α-cristobalite SiO2(101) with 4.9 single silanols per nm², C atom (in C5H14OSbSeSi; bonded to 2 H, O and C) of the adsorbed product of the step O-Sb(OEt)2* + Se(SiMe3)2 → O-Sb(OEt)(Se(SiMe3))* + SiMe3(OEt) (earlier: Sb(OEt)3 binds at O-H and loses OEt as EtOH), coverage 0.61 per nm² | r2SCAN ΔSCF on r2SCAN+rVV10 geometries (remark: not checked against measurements; the product may have lower forms) | initial-state part of the C 1s shift (relative to C bonded to 2 H, O and C in gaseous Sb(OEt)3): 0.70 eV
transition state for the gas-phase protolysis reaction WH(CH₃)₅ + H₂ → WH₂(CH₃)₄ + CH₄, on the singlet potential energy surface | ωB97X-D3(BJ) | incipient H–C bond distance: 1.56 angstrom | Mayer bond order of the forming H-C bond: 0.24
Mo₂C in Pbcn, No. 60, ζ-Fe₂N type, a < c < b, (100)[001] shear, other stresses relaxed | r2SCAN | shear stress based on instantaneous area at a shear strain γ of 17.5%: 20.9 GPa | shear stress based on instantaneous area at a shear strain γ of 19.2%: 20.8 GPa | shear stress based on instantaneous area at a shear strain γ of 21%: 20.1 GPa
amorphous gallium zinc oxide with an atomic Ga:Zn ratio of 5:1, O atom (neighbours Ga at 1.84 Å (which has 4 O), Ga at 1.93 Å (5 O), Zn at 1.97 Å (4 O)), defect-free quenched configuration #4, spectral broadening 1 eV, measured ZnO peak used as the energy calibration standard | r2SCAN with half a core hole (remark: such values missed their lab check; a learned potential made the glass) | oxygen K-edge photoabsorption onset (defined by σ reaching 0.25 Mb): 532.72 eV | centroid energy of the O K-edge absorption spectrum between 528 and 548 eV: 539.11 eV | photon energy of the 1st of 4 absorption maxima at the oxygen K edge: 536.0 eV | position of the 2nd of 4 oxygen K-edge absorption peaks: 538.5 eV | O K-edge XAS peak energy E_peak (3rd of 4): 541.9 eV | O K-edge NEXAFS peak position (4th of 4): 544.8 eV
bare rutile TiO2(110), N atom (in H3N2; bonded to H and N, and to Ti of the surface; accepting an H bond from O) of the adsorbed product of the step N2H4 → NHNH2* + H* (N2H4 dissociates at a bond to H), coverage 0.87 per nm² | r2SCAN ΔSCF on r2SCAN+rVV10 geometries (remark: not checked against measurements; the product may have lower forms) | N 1s binding energy shift relative to N bonded to 2 H and N in gas-phase N₂H₄: -1.66 eV | ΔBE_initial-state(N 1s) vs. N bonded to 2 H and N in N₂H₄(g): 1.48 eV | relaxation contribution to the N 1s chemical shift, referenced to nitrogen bonded to 2 H and one N in the free N₂H₄ molecule: -3.14 eV
W on the Ni site at the (101) twin boundary in MnP-type NiSi, segregant areal density 0.99 nm^-2 | r2SCAN (remark: not checked against measurements; a lower structure may exist) | minimum E_seg with respect to an equivalent bulk NiSi site (negative if bound): -0.21 eV
a-InGaZnO₄ (cooling rate 3 K/ps), O atom (bonded to 3 In and 1 Ga; 3.27 Å from the defect) at an O vacancy with one H 2.3 Å away (charge -1; as H on metal; the missing O was bonded to 2 In and 1 Ga; the metals nearest to the vacant site are Ga at 1.4 Å, In at 1.8 Å, In at 2.2 Å, Ga at 3.3 Å and Zn at 3.5 Å) | HSE06 on r2SCAN geometries (remark: such values missed their lab check; a learned potential made the glass; metals trap two of the electrons, and in HSE06 such forms are almost never as stable as charge +1) | C_Q (e²qQ/h) of ¹⁷O: 3.90 MHz
monoclinic ZrO2 in P21/c, Cl on O's site next to Ga on Zr's site, charge +1, spin 1/2, on the O site with 3 Zr at a mean 2.09 Å, about C1 symmetry, nucleus: O with 1 Ga at 2.07 Å and 3 Zr at 2.26 to 2.30 Å, 2.63 Å from the atom with the most spin | r2SCAN on HSE06 geometries (remark: this charge is never the stable one; in a test radical the isotropic part was over 25% off the all-electron value) | a_iso(¹⁷O): -2.59 MHz | ¹⁷O anisotropic hfi parameter (A∥ − a)/2: -4.46 MHz
amorphous In-Ga-Zn-O (In:Ga:Zn = 2:3:1), O atom (bonded to 4 In; to 3 In without the defect; 3.41 Å from the defect) at an O vacancy with one H 4.2 Å away (charge -1; as H on metal; the missing O was bonded to 2 In and 2 Ga; the metals nearest to the vacant site are In at 1.6 Å, Zn at 1.8 Å, Ga at 1.9 Å, Ga at 3.1 Å and Ga at 3.6 Å) | r2SCAN (remark: such values missed their lab check; a learned potential made the glass; it may ionize in a larger cell; metals trap two of the electrons, and in HSE06 such forms are almost never as stable as charge +1) | C_Q (e²qQ/h) of ¹⁷O: 2.76 MHz | quadrupolar asymmetry parameter ηQ: 0.78
rutile SnO₂ in P4₂/mnm, No. 136, S_O defect, 1e20 neutral defects per cm³ at 300 K, in the relaxation time approximation | HSE06 (partly with r2SCAN force constants) + T-matrix and Boltzmann transport (remark: the same calculation in r2SCAN missed its lab check) | frequency up to which the spectral thermal conductivity integrates to 50% of κ_lat: 2.6 THz | MFP at the 50% point of the phonon thermal conductivity accumulation function: 78 nm
reaction AlH3(N(CH3)3)* → AlH2(N(CH3)3)* + H* on Rh(111) precovered with 2.5 Me-amd per nm², 1.57 nm² cell, Me-amd: N,N'-dimethylacetamidinate | harmonic transition-state theory on rev-vdW-DF2 (remark: this method missed its lab check on clean surfaces' barriers; may be too fast, as any rise to the separated fragments isn't counted) | log10 of the reactive sticking coefficient at 300 °C, neglecting site blocking by the layer: 0.0
ordered inverse spinel Zn₂SnO₄ in P4₁22, No. 91, Ti_Zn defect, substitutional site 4a, coordination number 6 with O ligands, mean bond length at the site 2.13 Å | DD-RSH-CAM (remark: this method missed its lab check on levels) | PL band width W(300 K) for hole capture by the +1 state: 0.73 eV